compound & space group & system & functional & median MFP of heat-carrying phonons [nm] & v$_{median}$ of heat-carrying phonons [km/s] & median lifetime of the phonons responsible for heat conduction [ps] \\
\hline
monoclinic ScYLa$_2$Se$_6$ & P2$_1$/c, #14 & temperature: 300 K & r2SCAN+rVV10 & 8.9 & 1.6 & 6.2 \\
nevskite (BiSe) & P-3m1 & at 300 K & r2SCAN+rVV10 & 18 & 1.2 & 15 \\